Compound; Space group; Functional; Result
Ti6RhPd5; Immm; r²SCAN; "⟨q_Bader⟩(Ti) 1.29 e; ⟨q_Bader⟩(Rh) -1.44 e; ⟨q_Bader⟩(Pd) -1.25 e"
monoclinic Mg3CaGeN4; Cm; r²SCAN; "⟨q_Bader⟩(Ca) 1.49 e; ⟨q_Bader⟩(Mg) 1.68 e; ⟨q_Bader⟩(Ge) 1.91 e; ⟨q_Bader⟩(N) -2.11 e"
orthorhombic AlIrRuY2; Imm2; r²SCAN; "⟨q_Bader⟩(Y) 1.64 e; ⟨q_Bader⟩(Ru) -2.13 e; ⟨q_Bader⟩(Ir) -2.58 e; ⟨q_Bader⟩(Al) 1.44 e"
trigonal Ga6RhMg2; P-3m1; r²SCAN; "⟨q_Bader⟩(Mg) 1.59 e; ⟨q_Bader⟩(Rh) -1.57 e; ⟨q_Bader⟩(Ga) -0.27 e"
tetragonal VHf2Ge2; P4/mbm; r²SCAN; "⟨q_Bader⟩(Hf) 1.35 e; ⟨q_Bader⟩(V) 0.54 e; ⟨q_Bader⟩(Ge) -1.62 e"
monoclinic Sc2UCa3As6; C2/m; r²SCAN; "⟨q_Bader⟩(Ca) 1.43 e; ⟨q_Bader⟩(U) 1.74 e; ⟨q_Bader⟩(Sc) 1.70 e; ⟨q_Bader⟩(As) -1.57 e"
monoclinic Sn4SbTe2S; P2/m; r2SCAN+rVV10; "⟨q_Bader⟩(Sn) 0.70 e; ⟨q_Bader⟩(Sb) -0.50 e; ⟨q_Bader⟩(Te) -0.64 e; ⟨q_Bader⟩(S) -1.01 e"
cubic AgCo6Y12; Im-3; r²SCAN; "⟨q_Bader⟩(Y) 1.22 e; ⟨q_Bader⟩(Co) -1.84 e; ⟨q_Bader⟩(Ag) -2.13 e"